First-principles data

At the r2SCAN meta-GGA level, Ni₅InAs (#123) shows a hyperbolic window width of 0.00 eV and an absorptive part ε2 of the interband dielectric function averaged from 800 to 2500 nm of 62.

According to r2SCAN meta-GGA, YScCu₂ (#123) has a hyperbolic window width of 0.00 eV and an absorptive part ε2 of the interband dielectric function averaged from 800 to 2500 nm of 29.

According to r2SCAN meta-GGA, Au₈Ga₂Ge (#12) has a hyperbolic window width of 0.00 eV and an absorptive part ε2 of the interband dielectric function averaged from 800 to 2500 nm of 67.

According to r2SCAN meta-GGA, Sc₃AuZn₂ (#164) has a hyperbolic window width of 0.00 eV and an absorptive part ε2 of the interband dielectric function averaged from 800 to 2500 nm of 20.